First-principles data

wurtzite-derived Mg₂N₃P, interstitial N; r2SCAN with HSE06 band edges; unpaired electrons (charge +2) 1; unpaired electrons (charge +1) 0.00; unpaired electrons (charge 0) 1; unpaired electrons (charge -1) 0.00; unpaired electrons (charge -3) 0.00
moskvinite-(Y) (KNa₂O₁₅Si₆Y), substitutional Ba impurity at the K site; r2SCAN with HSE06 band edges (remark: further charges may be stable); unpaired electrons (charge +1) 0.00; unpaired electrons (charge 0) 1
anorthite (CAS2) (space group P1̄, no. 2), substitutional Li impurity at the Ca site, 2i site at (0.19, 0.08, 0.08); r2SCAN with HSE06 band edges (remark: further charges may be stable); unpaired electrons (charge 0) 1; unpaired electrons (charge -1) 0.00
monoclinic CaF₈In₂ (space group C2/m, no. 12), substitutional Zr impurity at the In site; r2SCAN with HSE06 band edges (remark: further charges may be stable); unpaired electrons (charge +1) 0.00; unpaired electrons (charge 0) 1
spinel zinc indate (space group Fd3̄m, no. 227), interstitial O; r2SCAN with HSE06 band edges; unpaired electrons (charge +2) 2; unpaired electrons (charge +1) 1; unpaired electrons (charge 0) 0.00
tetragonal AgCuGa₂Se₄ (space group I4̄, no. 82), Ga-site vacancy, Wyckoff position 2d (0, 0.5, 0.75); r2SCAN with HSE06 band edges (remark: further charges may be stable); unpaired electrons (charge -1) 2; unpaired electrons (charge -2) 1; unpaired electrons (charge -3) 0.00
15R-zinc sulphide (space group R3m, no. 160), substitutional P impurity at the S site, 3a position with (x, y, z) = (0, 0, 0.32); r2SCAN with HSE06 band edges (remark: further charges may be stable); unpaired electrons (charge 0) 1; unpaired electrons (charge -1) 0.00
antifluorite potassium hexachloroplatinate(IV) (space group Fm3̄m, no. 225), substitutional O impurity at the Cl site; r2SCAN+rVV10 with HSE06 band edges; unpaired electrons (charge +1) 2; unpaired electrons (charge 0) 1; unpaired electrons (charge -1) 0.00
β-magnesium sulphate, Mg-site vacancy; r2SCAN with HSE06 band edges; unpaired electrons (charge -1) 1; unpaired electrons (charge -2) 0.00
trigonal magnesium orthosilicate (space group P3̄m1, no. 164), interstitial Mg; r2SCAN with HSE06 band edges (remark: further charges may be stable); unpaired electrons (charge +2) 0.00; unpaired electrons (charge +1) 1
cubic ordered In₀.₂₅Al₀.₇₅As (space group P4̄3m, no. 215), substitutional Sn impurity at the In site; r2SCAN with HSE06 band edges; unpaired electrons (charge +1) 0.00; unpaired electrons (charge 0) 1
rhombohedral Ag₃SSe₃V (space group R3m, no. 160), Ag-site vacancy; r2SCAN+rVV10 with HSE06 band edges; unpaired electrons (charge 0) 1; unpaired electrons (charge -1) 0.00